hydroxylated α-quartz SiO2(0001) (9.7 geminal OH/nm²), surface O atom (bonded to 2 Si; 1.5 Å below the surface's top heavy atom; one of 7 alike) by r²SCAN ΔSCF on r²SCAN+rVV10 geometries (remark: its lab check passed, but had no case like this) → core-level O 1s binding energy (from the vacuum level, calibrated to one measured line) 538.17 eV, core-level O 1s binding-energy shift (relative to the substrate's own line) 0.16 eV, initial-state part of the O 1s shift (relative to the substrate's own line) -0.01 eV, final-state (screening) part of the O 1s shift (relative to the substrate's own line) 0.17 eV